First-principles data

(110) tetragonal Ru5Si4Ta surface [P4/mmm], 6.2 Å thick layer; HISS; calculated VBM–CBM gap: 0.00 eV